Crystal & System & Method & Remark & Relaxation volume (charge -1, Fermi level at the valence band top) [Å³] & Relaxation volume (charge -1, Fermi level at the conduction band bottom) [Å³] & Slope of the formation energy with tensile biaxial strain in the (001) plane (charge -1, Fermi level at the valence band top) [meV/%] & Slope of the formation energy with tensile strain under uniaxial stress along [100] (charge -1, Fermi level at the valence band top, minimum over orientations) [meV/%] & Slope of the formation energy with tensile strain under uniaxial stress along [100] (charge -1, Fermi level at the valence band top, maximum over orientations) [meV/%] \\
\hline
hexagonal GaN & Cd$_\text{Ga}$-F$_\text{i}$ associate, in its lowest form at each charge & r2SCAN & not checked against measurements & 16.1 & 10.4 & -272 & -106 & -83 \\